DFT results

PdAu₂Sn₂ (C2/c) by r2SCAN meta-GGA -> reflectivity at 450 nm 66 %, reflectivity at 550 nm 71 %, reflectivity at 633 nm 70 %, reflectivity at 650 nm 70 %
FrSbO(OH)₄ (P1̄) by r2SCAN meta-GGA -> principal EFG component Vzz at the Fr site 3.56 ×10²¹ V/m², Fr quadrupolar asymmetry parameter ηQ 0.98, principal EFG component Vzz at the Sb site 5.05 ×10²¹ V/m², Sb quadrupolar asymmetry parameter ηQ 0.89, magnitude of the Sb quadrupole coupling constant 66.4 MHz, highest pure quadrupole resonance frequency of antimony 17.9 MHz
Cu₂InAlSe₃S (P1) by r2SCAN meta-GGA -> compression modulus 69 GPa
TbPdGa₂ (Cmcm) by r2SCAN meta-GGA -> DOS(EF) 0.40 per eV per atom